Computed values

the aqueous cleavage of the Si-H bond of Si(SiH3)2(OH)-H (a cluster model of silicon) by acid hydrolysis with H3O⁺, 3 further explicit waters, etchant at 1 mol/L, direct path with no adduct
functional: ωB97M-V/SMD//B3LYP-D4
remark: this method missed its lab check; probably too high, as the hydronium must stay beside the bond
relative Gibbs energy of the pre-reactive complex (25 °C, separated reactants as zero): 29.8 kJ mol⁻¹
G(TS) − ΣG(isolated reactants) at 25 °C for Si–O formation and Si–H scission with transfer of 2 H: 115.4 kJ mol⁻¹
Gibbs free energy of the product complex relative to the separated reactants at 25 °C: -34.1 kJ mol⁻¹

aqueous-phase acidic Si–Br hydrolysis with H3O⁺ in a Si(SiH3)3–Br cluster representing silicon after halogen etching, no further explicit waters, etchant at 1 mol/L, direct path with no adduct
functional: ωB97M-V/C-PCM//B3LYP-D4
remark: this method missed its lab check; with so few waters the separated reactants lie too high, so the etchant seems too reactive
relative Gibbs energy of the pre-reactive complex (25 °C, separated reactants as zero): 37.6 kJ mol⁻¹
Gibbs free energy of the transition state (Si–O formation, Si–Br cleavage and H transfer) relative to the separated reactants at 25 °C: 187.9 kJ mol⁻¹
Gibbs free energy of the product complex relative to the separated reactants at 25 °C: 49.0 kJ mol⁻¹

Si–N bond-breaking reaction of Si(NH2)2(OH)-NH2 (a cluster representing silicon nitride) with HF and H3PO4 in water, 3 further explicit waters, etchant at 1 mol/L, its parts already together, associative path
functional: ωB97M-V/C-PCM//B3LYP-D4
remark: this method missed its lab check
relative Gibbs energy of the pre-reactive complex (25 °C, separated reactants as zero): -16.9 kJ mol⁻¹
G_rel of the Si–F bond-forming, H-transfer transition state TS1 (25 °C, zero at separated reactants): -3.7 kJ mol⁻¹
Gibbs free energy of the first intermediate (adduct) relative to the separated reactants at 25 °C: -51.4 kJ mol⁻¹
Gibbs energy ΔG of the 2nd intermediate (addition complex) relative to the infinitely separated reactants at 25 °C: -23.5 kJ mol⁻¹
G_rel of the 3rd intermediate (adduct, T = 25 °C, zero at isolated reactants): -84.4 kJ mol⁻¹
ΔG_IM4 relative to the sum of the isolated reactants (adduct, T = 25 °C): -46.4 kJ mol⁻¹

the aqueous cleavage of the Ge-Si bond of GeH2-Si on an edge of a ten-atom cage cut from silicon and capped with H, as on a (100) face, with Si elsewhere (a cluster model of SiGe) by F⁻, 3 further explicit waters, etchant at 1 mol/L, direct path with no adduct
functional: r2SCAN-D4/SMD//B3LYP-D4
remark: this method missed its lab check
relative Gibbs energy of the pre-reactive complex (25 °C, separated reactants as zero): 31.1 kJ mol⁻¹
Gibbs energy of the first transition state relative to the separated reactants (Ge-F forms, Ge-O forms and Ge-Si breaks, 25 °C): 155.5 kJ/mol
ΔG(INT) relative to isolated reactants (bond cleaved, new group on central atom, T = 25 °C): 149.2 kJ mol⁻¹
Gibbs energy of the Ge–F cleavage/H-transfer transition state TS2 at 25 °C relative to the reactants at infinite separation: 144.7 kJ mol⁻¹
Gibbs free energy of the product complex relative to the separated reactants at 25 °C: 74.2 kJ mol⁻¹